Simulation summary

Formula & System & Functional & Remark & N-H bond length in the transition state (breaking bond) [Å] & Magnitude of the TS imaginary frequency with the slab atoms held fixed [cm⁻¹] & q$_{Bader}$(ads) at the TS [e] & Zero-point energy correction to the forward activation energy [eV] \\
\hline
NH* dissociation into H* and N* on Mo(110) with 12.5 preadsorbed NH per nm² & surface cell area 1.12 nm² & rev-vdW-DF2 & - & 1.42 & 1415 & -1.11 & -0.18 \\
MoO(NH$_3$)(OH)* dissociation to MoO(NH$_2$)(OH)* and H* on the Mo/N termination of β-Mo$_2$N(001) & - & rev-vdW-DF2 & the barrier may be too low, as DFT didn't follow the whole path & 1.50 & 1200 & -0.66 & -0.18 \\
*CH$_3$NHC → *CH$_3$NC + *H over Ru(0001) & - & rev-vdW-DF2 & - & 1.49 & 1280 & -0.48 & -0.23 \\
bond-breaking step that turns adsorbed Ti(NH)Cl into adsorbed TiNCl plus hydrogen adatom on N/Ti-terminated TiN(100) & - & rev-vdW-DF2 & the barrier may be too low, as DFT didn't follow the whole path & 1.45 & 1208 & -0.58 & -0.11 \\